{"compound": "CdS", "system": "(11-20) film, about 8 Å thick, with Se for the outermost S", "method": "HSE03", "ionization potential (IP) [eV]": 6.5}
{"compound": "Bi3SbTe6", "space_group": "Pm", "system": "sheet, 1 layer", "method": "PBE+D3", "conduction band minimum below the vacuum level [eV]": 4.3}
{"compound": "La2Y2ScAl3O12", "space_group": "P-4", "method": "DFT-PBEsol", "E_form [eV/atom]": -3.5}
{"compound": "tetragonal Ni2LuSi2", "space_group": "I4/mmm", "system": "neutral nickel vacancy (V_Ni), referenced to the elemental phases, 25 atoms per supercell, biaxial ε∥ = -1% in (001)", "method": "MACE-MPA-0 (machine-learned potential)", "formation enthalpy [eV]": 1.7}
{"compound": "orthorhombic NiRuGe2", "space_group": "Pmc21", "system": "(010)-oriented surface, t_film = 6.2 Å", "method": "DFT-PBEsol", "surface formation energy [J/m^2]": 2.7}
{"compound": "cubic PtHfSi", "space_group": "F-43m", "method": "DFT-PBE", "lattice parameter a [Å]": 6.096, "mass density [g/cm3]": 11.78, "mean NN distance [Å]": 2.640, "closest atom–atom distance [Å]": 2.640}
{"compound": "trigonal Al2Ti4BC", "space_group": "P-3m1", "system": "nitrogen substituting for carbon (N_C), site fraction 1/4", "method": "DFT-PBEsol", "lattice parameter a [Å]": 3.069, "cell length c [Å]": 13.77, "average distance from the dopant site to its 6 nearest neighbors [Å]": 2.086, "atomic volume change ΔΩ/Ω0 [%]": -0.701}
{"compound": "tetragonal SnPbRb2Cl6", "space_group": "P4/m", "method": "PET-OMat-S (machine-learned potential)", "mean atomic volume [Å³ per atom]": 35}
{"compound": "monoclinic WHfN2O2", "space_group": "Pc", "system": "(010)-oriented surface, t_film = 15.1 Å", "method": "DFT-PBEsol", "remark": "doubtful", "surface formation energy [J/m^2]": 0.9}
{"compound": "monoclinic In2Sc3YP6", "space_group": "C2/m", "method": "DFT-PBEsol", "mean atomic volume [Å³ per atom]": 20}
{"compound": "rhombohedral AlSc3N4", "space_group": "R-3m", "system": "silicon substituting for aluminum (Si_Al), site fraction 1/4", "method": "DFT-r2SCAN", "theoretical widest band gap in the vicinity of the Fermi level [eV]": 0.569, "theoretical ε(lowest unoccupied) − ε(highest occupied) [eV]": 0.000}
{"compound": "trigonal Mo2SSeTe2", "space_group": "P3m1", "system": "antimony substituting for tellurium (Sb_Te) (site 1 of 2), site fraction 1/8", "method": "DFT (LDA)", "theoretical ε(lowest unoccupied) − ε(highest occupied) [eV]": 0.000}
{"compound": "B2 GaCo", "space_group": "Pm-3m", "system": "(110) surface, 4.1 Å film", "method": "LDA (VWN)", "remark": "doubtful", "average DOS within approximately ±0.2 eV of the Fermi level [states/eV per atom]": 1.626}
{"compound": "TlNi2S2", "system": "(101) film, thickness: approx. 7 Å", "method": "DFT-PBEsol", "lattice parameter a [Å]": 3.715, "unit cell dimension b [Å]": 13.11, "mean NN distance [Å]": 2.290, "thickness d from the bottommost to the topmost atom [Å]": 6.202}
{"compound": "trigonal Al4N3P", "space_group": "P3m1", "system": "sulfur substituting for phosphorus (S_P), site fraction 1/4", "method": "DFT-PBEsol", "lattice parameter a [Å]": 3.260, "cell length c [Å]": 10.84, "average distance from the dopant site to its 4 nearest neighbors [Å]": 2.294, "atomic volume change ΔΩ/Ω0 [%]": -0.110}
{"compound": "orthorhombic FeSc3Y3P2", "space_group": "Amm2", "method": "DFT (LDA)", "E_form [eV/atom]": -0.8}
{"compound": "GaAlP2", "system": "(11-20) film, about 8 Å thick ({110} on the underlying cubic axes)", "method": "HSE06@PBE", "ionization potential (IP) [eV]": 6.0}
{"compound": "titanium(IV) oxide", "system": "(001) film, about 9 Å thick, with sulfur in place of the outermost oxygen", "method": "DFT-PBE", "ionization potential (IP) [eV]": 6.1}
{"compound": "cubic NbTaK2O6", "space_group": "Fm-3m", "method": "LAK", "theoretical band gap [eV]": 2.3, "experiment": "KTa0.5Nb0.5O3 (alloy): band gap = 3.6 eV"}
{"compound": "monoclinic Ti5HfC3N3", "space_group": "Pm", "system": "neutral carbon vacancy (V_C) (site 2 of 3), 24-atom supercell, referenced to the pure elements", "method": "DFT-PBEsol", "remark": "doubtful: it includes the strain energy of another functional's geometry", "formation enthalpy [eV]": 1.4}
{"compound": "monoclinic aluminium trichloride", "space_group": "C2/m", "system": "sheet, 1L", "method": "PBE+D3(BJ)", "remark": "doubtful", "directional harmonic mean hole mass ⟨1/mh*⟩⁻¹ [m_e]": 1.973}
{"compound": "orthorhombic ReWO6", "space_group": "Pmma", "system": "arsenic substituting for oxygen (As_O) (site 1 of 5), dopant: As, 4.17%", "method": "DFT-r2SCAN", "average DOS within approximately ±0.4 eV of the Fermi level [states/eV per atom]": 0.205}
{"compound": "HfW", "space_group": "Cmmm", "system": "(100) surface, 6.7 Å film", "method": "DFT-PBEsol", "remark": "doubtful: it includes the strain energy of another functional's geometry", "surface formation energy [J/m^2]": 2.5}
{"compound": "B2 AuLu", "system": "(110)-oriented surface, t_film = 7.4 Å", "method": "LDA (VWN)", "remark": "doubtful", "average DOS within approximately ±0.2 eV of the Fermi level [states/eV per atom]": 0.705}